Computed values

RbKPtF6 (P312)
functional: SevenNet-0 (machine-learned potential)
formation energy: -2.09 eV per atom

MgSe (Cmc21)
functional: DFT-PBEsol
volume: 26.2 Å³ per atom

tetragonal Rb2AgNbO4 (I-42m)
functional: DFT-HSE06
formation energy: -1.82 eV per atom

Mg3RhCu2 (P-3m1)
functional: rSCAN
density of states within about 0.2 eV of the Fermi level: 0.373 states/eV per atom

tetragonal niobium trialuminide (P4/mmm)
functional: DFT-r2SCAN
density of states within about 0.2 eV of the Fermi level: 0.411 states/eV per atom
mean Fermi velocity: 6.116 10⁵ m/s

orthorhombic AgTaNbMo3 (Cmm2)
functional: DFT-r2SCAN
volume: 16.6 Å³ per atom

orthorhombic Ga5NP4 (Imm2)
functional: GFN1-xTB (tight binding)
volume: 20.5 Å³ per atom

trigonal LaAu2AgAl2 (P-3m1), in the SrAu2AgAl2 lattice
functional: DFT (LDA)
density of states within about 0.2 eV of the Fermi level: 0.529 states/eV per atom